First-principles data

formula  space group  theory  remark  E_f [eV per atom]
Mn2FeIn  No. 216  DFT (PBEsol)  not the ground state  0.3